{"compound": "bimolecular gas-phase exchange NiCl2 + AlH(CH3)2 → NiHCl + Al(CH3)2Cl", "method": "ωB97X-D3(BJ)", "newly formed Ni–H bond distance in product 1 [angstrom]": 1.52, "BO_Mayer(Ni–H) of the new bond in product 1": 0.96, "Hirshfeld atomic charge of nickel in product 1 [e]": 0.42, "Al-Cl distance (new bond, second product) [angstrom]": 2.11, "Mayer bond index for the Al-Cl bond formed in the second product": 1.14, "charge on the aluminum centre in the second product by Hirshfeld partitioning [e]": 0.58}